At the OFR2 level, TiSiP (P4/nmm) shows an average DOS within approximately ±0.2 eV of the Fermi level of 0.351 states/eV per atom. According to SevenNet-l3i5 (machine-learned potential), orthorhombic N2 S1 Ti2 (Cmc2₁, no. 36) (under uniaxial strain of -2% in the [001] direction) has an elastic strain energy of 1.012 meV/atom and a σ_uniaxial (tensile > 0) of -0.855 GPa. According to BLYP, trigonal F6 Li1 Rb1 Si1 (P312, no. 149) has a volume per atom of 15.7 Å³ per atom. According to r2SCAN, monoclinic Ag2 Au2 In1 (C2/c, no. 15) has an average DOS within approximately ±0.2 eV of the Fermi level of 0.302 states/eV per atom.